{"compound": "monoclinic hafnium dioxide", "space_group": "P21/c, monoclinic", "system": "Al–Sc defect pair (AlHf–ScHf), charge -1, spin 1/2, about C1 symmetry, nucleus: O with 1 Al at 1.87 Å, 1 Hf at 2.12 Å and 1 Sc at 2.76 Å, with the most spin", "method": "r2SCAN on HSE06 geometries", "remark": "this charge is never the stable one", "¹⁷O NQCC [MHz]": -9.81, "spin density integrated over the atom's Voronoi cell [electrons]": 0.591}